First-principles data

When an O atom (bonded to 3 In; 3.98 Å from the defect) at an O vacancy holding two H (charge +2; as one H on metal and a hydroxyl; the missing O was bonded to 2 In and 1 Ga; nearest metals Ga at 1.8 Å, In at 2.3 Å, In at 2.4 Å, Ga at 3.2 Å and In at 3.4 Å) in InGaZnO4 (amorphous, low density, 5.24 g/cm³) is calculated with LAK on r2SCAN geometries (remark: such values missed their lab check; a learned potential made the glass), the ¹⁷O quadrupolar coupling constant C_Q is 5.12 MHz.